Simulation summary

| Compound | Space group | System | Theory | Peak figure of merit with electrons at 600 K for the lattice scaled from 300 K |
|---|---|---|---|---|
| chalcopyrite lithium indium telluride | I4̄2d | - | derived from AMSET without the carriers' screening of phonons (r2SCAN's bands fitted to HSE06's, with spin-orbit coupling), and from the phonons' Boltzmann equation (r2SCAN+rVV10) | 0.155 |
| Bi₂SeS₂ | R3̄m | - | derived from AMSET without the carriers' screening of phonons (r2SCAN's bands fitted to HSE06's, with spin-orbit coupling), and from the phonons' Boltzmann equation (r2SCAN+rVV10) | 0.196 |
| Zn3BeS4 | I-42m | temperature: 600, bands: hse06, carriers: electrons, doping: 19 | derived from AMSET without the carriers' screening of phonons (r2SCAN's bands fitted to HSE06's, with spin-orbit coupling), and from the phonons' Boltzmann equation (r2SCAN+rVV10) | 0.059 |
| Y₂CSe | P6₃/mmc | temperature: 300 | derived from AMSET without the carriers' screening of phonons (r2SCAN's bands fitted to HSE06's, with spin-orbit coupling), and from the phonons' Boltzmann equation (r2SCAN) | 0.2309 |
| SrLa₂Te₄ | I4̄2d | - | derived from AMSET without the carriers' screening of phonons (r2SCAN's bands fitted to HSE06's, with spin-orbit coupling), and from the phonons' Boltzmann equation (r2SCAN+rVV10) | 0.482 |
| AgZnGaSe₃ | C222₁ | temperature: 300 | derived from AMSET without the carriers' screening of phonons (r2SCAN's bands fitted to HSE06's, with spin-orbit coupling), and from the phonons' Boltzmann equation (r2SCAN) | 0.341 |
| ordered CdTe₀.₈S₀.₂ | R3m | - | derived from AMSET without the carriers' screening of phonons (r2SCAN's bands fitted to HSE06's, with spin-orbit coupling), and from the phonons' Boltzmann equation (r2SCAN+rVV10) | 0.148 |
| CaBi₂Te₄ | R3̄m | - | derived from AMSET without the carriers' screening of phonons (r2SCAN's bands fitted to HSE06's, with spin-orbit coupling), and from the phonons' Boltzmann equation (r2SCAN+rVV10) | 0.215 |
| ordered Mg₀.₅Hg₀.₅Te | I4̄2d | temperature: 600, bands: hse06, carriers: electrons, doping: 19 | derived from AMSET without the carriers' screening of phonons (r2SCAN's bands fitted to HSE06's, with spin-orbit coupling), and from the phonons' Boltzmann equation (r2SCAN+rVV10) | 0.421 |
| BaCu₂GeSe₄ | P3₁21 | - | derived from AMSET without the carriers' screening of phonons (r2SCAN's bands fitted to HSE06's, with spin-orbit coupling), and from the phonons' Boltzmann equation (r2SCAN) | 0.53 |
| Al₂BiAs | I4̄2d | - | derived from AMSET without the carriers' screening of phonons (r2SCAN's bands fitted to HSE06's, with spin-orbit coupling), and from the phonons' Boltzmann equation (r2SCAN+rVV10) | 0.213 |
| ordered Mg₀.₇₅Zn₀.₂₅Te | I4̄2m | temperature: 300 | derived from AMSET without the carriers' screening of phonons (r2SCAN's bands fitted to HSE06's, with spin-orbit coupling), and from the phonons' Boltzmann equation (r2SCAN+rVV10) | 0.0466 |
| CaIn2P2 | P63/mmc | - | derived from AMSET without the carriers' screening of phonons (r2SCAN's bands fitted to HSE06's, with spin-orbit coupling), and from the phonons' Boltzmann equation (r2SCAN) | 0.3481 |
| MgBeSn₂P₄ | I4̄ | - | derived from AMSET without the carriers' screening of phonons (r2SCAN's bands fitted to HSE06's, with spin-orbit coupling), and from the phonons' Boltzmann equation (r2SCAN+rVV10) | 0.21 |
| BeGeAsP | Cc | - | derived from AMSET without the carriers' screening of phonons (r2SCAN's bands fitted to HSE06's, with spin-orbit coupling), and from the phonons' Boltzmann equation (r2SCAN) | 0.084 |
| CuAu-type silver indium sulfide | - | - | derived from AMSET without the carriers' screening of phonons (r2SCAN's bands fitted to HSE06's, with spin-orbit coupling), and from the phonons' Boltzmann equation (r2SCAN) | 0.357 |
| Cu₂HgSiSeS₃ | Cm | - | derived from AMSET without the carriers' screening of phonons (r2SCAN's bands fitted to HSE06's, with spin-orbit coupling), and from the phonons' Boltzmann equation (r2SCAN) | 0.353 |
| YCuTe₂ | P3m1 | temperature: 600, bands: hse06, carriers: electrons, doping: 19 | derived from AMSET without the carriers' screening of phonons (r2SCAN's bands fitted to HSE06's, with spin-orbit coupling), and from the phonons' Boltzmann equation (r2SCAN+rVV10) | 0.779 |